Calculated properties

Q: What does PBE give for Cu3 Ni1 in P-6m2?
A: The density of states within about 0.2 eV of the Fermi level is 0.535 states/eV per atom and the mean Fermi velocity is 5.302 10⁵ m/s.